First-principles data

r2SCAN run on Nd2Pt3P (Fmmm) finished: formation energy from the elements = -1.3 eV per atom
HSEsol run on In2AlN3 (P63mc) finished: calculated minimum vertical gap between the valence and conduction bands = 1.60 eV, crystallographic density D_x = 6.14 g cm⁻³
r2SCAN+U run on β′-MoO3(010) surface (P21/c) finished: surface formation energy = 0.3 J/m^2
DD-RSH-CAM with spin-orbit coupling run on ZnBe2Te3 (Cc) finished: calculated difference between the lowest direct and fundamental band gaps (E_dir − E_g) in DD-RSH-CAM = 0.61 eV
HSE06 run on NaSCN (Pnma) finished: calculated minimum vertical gap between the valence and conduction bands = 5.44 eV
r2SCAN run on LaIrO3 (Pnma) finished: rigidity modulus = 55 GPa, Young's modulus = 150 GPa
r2SCAN run on SrMg2Zn3 (P6/mmm) finished: rigidity modulus = 33 GPa, Young's modulus = 80 GPa
r2SCAN+rVV10, without spin-orbit coupling, over all directions run on Ca3AlSb3 (Pnma) finished: electron effective mass = 0.32 m_e
r2SCAN run on monoclinic La2Ti2O7 finished: lattice thermal conductivity along the most conductive direction at 300 K (BTE, r2SCAN) = 2.38 W/m-K
r2SCAN run on In2CS (I-42d) finished: r2SCAN phonon thermal conductivity in the a direction at 300 K from Boltzmann transport theory = 15.05 W/m-K, κ_L along b at 300 K (r2SCAN, phonon BTE) = 15.05 W/m-K, c-axis phonon thermal conductivity κ_ph at T = 300 K (Boltzmann transport equation, r²SCAN meta-GGA) = 16.64 W/m-K, Λ_50 at 300 K (phonon BTE, r2SCAN) = 198.7 nm, isotropic average of the lattice thermal conductivity tensor at 300 K without isotopic disorder (phonon Boltzmann equation, r2SCAN meta-GGA) = 15.67 W/m-K, four-phonon contribution to the total scattering rate of heat-carrying phonons at 300 K (BTE, r2SCAN) = 8.7 %
G0W0 from r2SCAN run on AuCd-type MoPt finished: excited-electron lifetime at 2 eV from one-shot GW = 6.5 fs, inelastic mean free path (IMFP) of 2 eV electrons from G₀W₀ = 2.32 nm, inelastic mean free path (IMFP) of 5 eV electrons from G₀W₀ = 1.4 nm, hot-hole lifetime at 2 eV (G0W0) = 7.5 fs, G0W0 hole inelastic mean free path at 2 eV = 3.3 nm
r2SCAN run on wurtz-stannite Li2CdSnS4 finished: electronic part of the relative permittivity (ε_el) = 4.58, lowest zone-centre optical mode frequency = 43 cm-1, highest phonon frequency at Γ with the non-analytical term correction = 419 cm-1, average frequency of the IR-active modes = 164 cm-1